near-interface oxygen vacancy in the Al₂O₃/In-terminated InP(001) stack, 3.3 Å into the amorphous Al2O3 from interface 2, the lower cation-terminated (001) face of InP against Al2O3, at a site bonded to 3 Al
functional: r2SCAN
remark: one site in one model; one charge is only metastable; a nearby site is lower; a lower state of another sort isn't counted; includes a wider rearrangement of the stack; a lower structure may be missing; the same calculation in HSE06 missed its lab check
(+2/+1) charge transition level above the VBM of InP: 1.64 eV
(+2/0) charge transition level above the VBM of InP: 1.19 eV